First-principles data

LDA gives hexagonal PbSi4C7 (No. 174) (at 1 GPa) a calculated band gap of 0.21 eV.

Experimentally, unstrained MgTe (β, wurtzite, P63mc) has a band gap of 3.49 eV (direct). HSE06@PBE gives wurtzite MgTe (+3% uniaxial strain along [1-100]) a calculated band gap of 3.16 eV.